Simulation summary

Task: estimate the PET-MAD-S 1.6 (machine-learned potential) result for cotunnite HfO2 [Pnma] (-1.2% biaxial strain in the (001) plane).
Answer: E$_{strained}$ − E$_{unstrained}$ 4.131 meV atom⁻¹ and direction-averaged in-plane stress σ$_{ip}$ (positive for tension) -5.649 GPa

Q: What does PET-OMat-S (machine-learned potential) give for Cl$_{4}$InK$_{2}$Rb [#10] (-0.75% (001) biaxial strain)?
A: The E$_{strained}$ − E$_{unstrained}$ is 0.289 meV atom⁻¹ and the direction-averaged in-plane stress σ$_{ip}$ (positive for tension) is -0.181 GPa.

Task: estimate the SevenNet-l3i5 (machine-learned potential) result for A15 GeNb$_{3}$ (-0.75% [110] uniaxial strain).
Answer: E$_{strained}$ − E$_{unstrained}$ 0.541 meV atom⁻¹ and σ (uniaxial, tension positive) -1.339 GPa

Q: What does PET-OMat-S (machine-learned potential) give for AlCo$_{2}$Ge$_{2}$ [#164] (+1% (0001) biaxial strain)?
A: The E$_{strained}$ − E$_{unstrained}$ is 2.017 meV atom⁻¹ and the direction-averaged in-plane stress σ$_{ip}$ (positive for tension) is 2.316 GPa.